Computed values

formula  system  functional  remark  size of the vacuum-level shift from one face to the other [eV]
a free-standing (001) film of 6 cation layers cut from tetragonal (P42/nmc) Hf0.5Zr0.5O2  indexed on a 3.6 × 3.6 × 5.2 Å cell, Hf and Zr in alternate planes, with 2 HF taken up on each face per 26 Å² cell  LDA on r²SCAN+rVV10 geometries  not checked against measurements; it may have no barrier to the lower form; sensitive to the arrangement of H; only metastable  0.00
freestanding (100)-oriented antipolar Pbca ZrO2 thin film with a thickness of 6 cation layers  indexed on a 10.1 × 5.3 × 5.1 Å cell, with 1 × (O replaced by NH) on each face per 27 Å² cell  PBEsol on r²SCAN+rVV10 geometries  not checked against measurements; sensitive to the arrangement of H  0.00